DFT results

At the PBEsol+DMFT level, Pd₄Ni₅ intermetallic (space group I4/mmm) shows a largest screened d-shell local moment in the paramagnetic phase of 0.562 μ_B, a maximum instantaneous local moment of a d shell of 1.056 μ_B and a QP mass enhancement of 2.692.

According to PBEsol+DMFT, a (100)-oriented surface of MnPt₅ intermetallic (space group Cmmm) (t_film = 7.7 Å) has a largest screened d-shell local moment in the paramagnetic phase of 4.212 μ_B and a maximum instantaneous local moment of a d shell of 4.282 μ_B.

At the PBEsol+DMFT level, Sb on the Ge site in manganese gallium germanide (MnGaGe) (space group P4/nmm) (substituted fraction x = 1/8) shows a largest screened d-shell local moment in the paramagnetic phase of 2.600 μ_B and a maximum instantaneous local moment of a d shell of 3.022 μ_B.

According to PBEsol+DMFT, vanadium on the Sr site in tetragonal perovskite strontium hafnate (substituted fraction x = 1/8) has a largest screened d-shell local moment in the paramagnetic phase of 2.929 μ_B and a maximum instantaneous local moment of a d shell of 2.984 μ_B.

At the PBEsol+DMFT level, tantalum niobium vanadium nitride (Ta₂Nb₄VN₇) (space group P6̄m2) shows a largest screened d-shell local moment in the paramagnetic phase of 0.066 μ_B and a maximum instantaneous local moment of a d shell of 1.687 μ_B.

At the PBEsol+DMFT level, Cr₃Fe intermetallic (space group R3̄m) shows a largest screened d-shell local moment in the paramagnetic phase of 1.041 μ_B, a maximum instantaneous local moment of a d shell of 2.012 μ_B and a QP mass enhancement of 1.878.

According to PBEsol+DMFT, a (100)-oriented surface of FeSO₄ (iron(II) sulfate) (space group Pmn2₁) (t_film = 8.9 Å) (remark: not the ground state) has a largest screened d-shell local moment in the paramagnetic phase of 3.888 μ_B and a maximum instantaneous local moment of a d shell of 3.903 μ_B.

According to PBEsol+DMFT, the neutral H interstitial in Hf₂V₂C₃N (space group Pmmm) (supercell size: 32 atoms) has a largest screened d-shell local moment in the paramagnetic phase of 0.574 μ_B and a maximum instantaneous local moment of a d shell of 1.849 μ_B.

At the PBEsol+DMFT level, Pt substituting for Co (4-fold site) in FeCo6P4 (space group P-6m2) (1 in 18) (remark: not the ground state) shows a largest screened d-shell local moment in the paramagnetic phase of 2.433 μ_B and a maximum instantaneous local moment of a d shell of 2.647 μ_B.

According to PBEsol+DMFT, a (001) film of Mg₂Pd₄Sn₃ intermetallic (film thickness ca. 9 Å, {0001} surface in the underlying hexagonal setting) has a largest screened d-shell local moment in the paramagnetic phase of 0.018 μ_B, a maximum instantaneous local moment of a d shell of 0.617 μ_B and a QP mass enhancement of 1.006.

According to PBEsol+DMFT, Nb₂SnC (niobium tin carbide) (space group Cmcm) has a largest screened d-shell local moment in the paramagnetic phase of 0.000 μ_B, a maximum instantaneous local moment of a d shell of 1.702 μ_B and a QP mass enhancement of 1.074.

According to PBEsol+DMFT, Nb₅Fe intermetallic (space group P4/mmm) has a largest screened d-shell local moment in the paramagnetic phase of 0.621 μ_B, a maximum instantaneous local moment of a d shell of 1.931 μ_B and a QP mass enhancement of 1.361.